SnHfS4 (C2/m) / HSE06 / computed band gap of the monolayer: 1.20 eV
NiV2Se4S2 (C2/m) / r2SCAN+rVV10 / computed band gap of the monolayer: 0.00 eV
C2H6BaN4O5 (P21/c) / HSE06 / computed band gap of the monolayer: 6.14 eV
CH6CaN2O10Re2 (P-1) / r2SCAN+rVV10 / computed band gap of the monolayer: 4.27 eV / computed smallest direct gap of the isolated layer: 4.28 eV / computed SOC-included band gap Eg of the monolayer: 4.24 eV
Cr2MnSe6 (C2/m) / r2SCAN+rVV10 / computed band gap of the monolayer: 0.00 eV
Zr2Te4O11Cl2 (P-1) / HSE06 / computed band gap of the monolayer: 4.84 eV
WMoTe4 (Cmm2) / r2SCAN+rVV10 / computed band gap of the monolayer: 1.17 eV / computed SOC-included band gap Eg of the monolayer: 0.97 eV
NbS2ICl (P-1) / HSE06 / computed band gap of the monolayer: 2.48 eV
CrGaTe3 (P21/m) / HSE06 / computed band gap of the monolayer: 0.54 eV
ThS2Br2 (P-1) / HSE06 / computed band gap of the monolayer: 3.34 eV
PuHIBr (R3m) / r2SCAN+rVV10 / computed band gap of the monolayer: 0.64 eV / computed smallest direct gap of the isolated layer: 0.67 eV / computed SOC-included band gap Eg of the monolayer: 0.52 eV
InAsSe3 (Cmc21) / r2SCAN+rVV10 / computed band gap of the monolayer: 1.23 eV / computed smallest direct gap of the isolated layer: 1.75 eV
VRh2Te6 (C2/m) / HSE06 / computed band gap of the monolayer: 0.07 eV
CaPS4 (P-1) / HSE06 / computed band gap of the monolayer: 3.56 eV
GaYF6 (C2/m) / r2SCAN+rVV10 / computed band gap of the monolayer: 7.61 eV / computed smallest direct gap of the isolated layer: 7.66 eV
TlSbO2 (C2/c) / HSE06 / computed band gap of the monolayer: 3.81 eV
C8H4CaO4 (P21/c) / HSE06 / computed band gap of the monolayer: 5.27 eV
Ta2Cr2O11 (R-3m) / HSE06 / computed band gap of the monolayer: 3.22 eV
Mn3CoO8 (R-3m) / HSE06 / computed band gap of the monolayer: 3.04 eV
SrBr3 (Pmmn) / r2SCAN+rVV10 / computed band gap of the monolayer: 0.00 eV
HfCoCl6 (C2/c) / HSE06 / computed band gap of the monolayer: 4.36 eV
VSiTe3 (P-1) / r2SCAN+rVV10 / computed band gap of the monolayer: 0.12 eV / computed minimum spin-conserving direct band gap of the monolayer: 0.15 eV / computed SOC-included band gap Eg of the monolayer: 0.00 eV
Sn2MnO2Br2 (C2/m) / HSE06 / computed band gap of the monolayer: 3.19 eV
CaB2N2H10 (C2) / r2SCAN+rVV10 / computed band gap of the monolayer: 4.46 eV / computed smallest direct gap of the isolated layer: 5.03 eV
V2CrS6 (P2/c) / HSE06 / computed band gap of the monolayer: 0.81 eV
Ni2Te (P-3m1) / r2SCAN+rVV10 / computed band gap of the monolayer: 0.00 eV
ZnLiBr3 (P21/m) / HSE06 / computed band gap of the monolayer: 5.07 eV
MgPTe3 (C2/m) / HSE06 / computed band gap of the monolayer: 1.68 eV
V2SnBr6 (C2/m) / HSE06 / computed band gap of the monolayer: 3.21 eV
Cr2PtO8 (C2/m) / HSE06 / computed band gap of the monolayer: 2.26 eV
InTaI6 (C2/m) / HSE06 / computed band gap of the monolayer: 0.25 eV
LuOCl (R-3m) / HSE06 / computed band gap of the monolayer: 6.20 eV